First-principles data

PBEsol ΔSCF on r²SCAN geometries gives Mg on Zn's site next to Si on Zn's site in wurtzite ZnO in P63mc (charge +2, atom: O with 1 Si at 1.67 Å, 1 Mg at 2.06 Å and 2 Zn at 2.15 Å, 1.7 Å from the defect) (remark: such values missed their lab check) an O 1s core-level shift relative to the perfect crystal of 2.03 eV.

r²SCAN-D4//ωB97X-D3(BJ) predicts that the gas-phase ion-pair process e⁻ + WO(OH)2 → WO(OH)⁺ + OH⁻ + e⁻ (remark: not checked against measurements) has an E_th (thermochemical, 0 K) of 11.58 eV.

r²SCAN-D4//ωB97X-D3(BJ) gives dissociative electron capture by gaseous MoClBr to give MoBr⁻ and atomic chlorine (remark: not checked against measurements) an E_th (thermochemical, 0 K) of 2.64 eV.

ωB97M-V//ωB97X-D3(BJ) predicts that dissociative electron capture by gaseous GaF2I to give GaFI + F⁻ (remark: not checked against measurements) has an E_th (thermochemical, 0 K) of 1.70 eV.